Simulation summary

formula & case & functional & remark & ⁹¹Zr isotropic hyperfine coupling constant [MHz] \\
\hline
monoclinic zirconium oxide & N substitutional on O neighboring an interstitial F atom, charge -1, spin 1/2, on the O site with 3 Zr at a mean 2.09 Å, about C1 symmetry, nucleus: Zr with 6 O at 2.07 to 2.35 Å, 1 N at 2.13 Å and 1 F at 2.54 Å, 2.13 Å from the atom with the most spin & HSE06 hybrid DFT & this charge is never the stable one; the isotropic part is numerically unsure by about 3 MHz; the isotropic part lacks core polarization & -3.37 \\